formula & case & theory & remark & result \\
\hline
am-InGaZnO$_4$ & O atom (bonded to 2 In and 2 Zn; 3.60 Å from the defect) at an O vacancy holding one H (charge -1; as H on metal; the missing O was bonded to 3 In and 1 Zn; nearest metals In at 2.1 Å, In at 2.1 Å, In at 2.4 Å, Zn at 2.4 Å and Zn at 3.0 Å) & HSE06 on r²SCAN geometries & such values missed their lab check; a learned potential made the glass; it may ionize in a larger cell; metals trap two of the electrons, and in HSE06 such forms are almost never as stable as charge +1 & nuclear quadrupole coupling constant C_Q of ¹⁷O -2.82 MHz \\
In-Ga-Zn oxide (amorphous, 2:3:1 metal atomic ratio) & O atom (bonded to 2 Ga and 1 Zn; 3.51 Å from the defect) at an O vacancy (charge +2; the missing O was bonded to 1 In, 1 Ga and 1 Zn; nearest metals Zn at 1.7 Å, Ga at 1.9 Å, In at 2.3 Å, Ga at 3.5 Å and Ga at 3.8 Å) & DFT-r2SCAN & such values missed their lab check; a learned potential made the glass & nuclear quadrupole coupling constant C_Q of ¹⁷O 6.10 MHz; η$_Q$ 0.20 \\